DFT results

Task: estimate the WC result for the (110) surface of rock-salt CrN (Fm-3m) (4.3 Å film) (remark: not the ground state; doubtful: it includes the strain energy of another functional's geometry).
Answer: surface energy per unit area 2.33 J/m^2

Task: estimate the EAM (force field) result for a (10-10)-oriented surface of hexagonal titanium (No. 191) (16.7 Å thick layer).
Answer: surface energy per unit area 1.26 J/m^2
In experiments on Ti (phase not stated), the mean surface energy is 1.69 J/m² (at melting point).

Q: What does PW91 give for a (11-20)-oriented surface of trigonal Al2NP (No. 156) (12.2 Å thick layer) (remark: doubtful: it includes the strain energy of another functional's geometry)?
A: The surface energy per unit area is 0.24 J/m^2.

Q: What does CHGNet 0.3.0 (machine-learned potential) give for a (0001)-oriented surface of hexagonal Fe3Mo (No. 194) (4.0 Å thick layer)?
A: The surface energy per unit area is 1.52 J/m^2.

Task: estimate the SevenNet-l3i5 (machine-learned potential) result for the (010) surface of CoAs2 (P21/c) (8.7 Å film).
Answer: surface energy per unit area 1.00 J/m^2

Task: estimate the PET-OMat-S (machine-learned potential) result for the (0001) surface of D019 Fe3Ga (P63/mmc) (6.2 Å film).
Answer: surface energy per unit area 1.82 J/m^2

Task: estimate the GGA-PBE result for a (001)-oriented surface of alpha-cristobalite silicon(IV) oxide (7.0 Å thick layer) (remark: doubtful: it includes the strain energy of another functional's geometry).
Answer: surface energy per unit area 1.90 J/m^2
When SiO2 (amorphous) is measured, the mean surface energy is 0.27 J/m² (surface enthalpy).

Q: What does PET-OMAD-S (machine-learned potential) give for a (010)-oriented surface of orthorhombic MoWTa (No. 38) (4.5 Å thick layer)?
A: The surface energy per unit area is 3.02 J/m^2.

Task: estimate the GGA-PBEsol result for a (001)-oriented surface of wolframite-type scandium orthotantalate (5.2 Å thick layer) (remark: doubtful: it includes the strain energy of another functional's geometry).
Answer: surface energy per unit area 1.29 J/m^2

Task: estimate the PET-OMAD-S (machine-learned potential) result for the (100) surface of BaMgSi (P4/nmm) (9.2 Å film).
Answer: surface energy per unit area 0.73 J/m^2

Q: What does MACE-MPA-0 (machine-learned potential) give for a (11-20)-oriented surface of rhombohedral MgGaInO4 (No. 160) (5.0 Å thick layer)?
A: The surface energy per unit area is 1.11 J/m^2.

Q: What does DFT-LDA give for a (001)-oriented surface of cubic stannous telluride (12.6 Å thick layer) (remark: doubtful: it includes the strain energy of another functional's geometry)?
A: The surface energy per unit area is 0.27 J/m^2.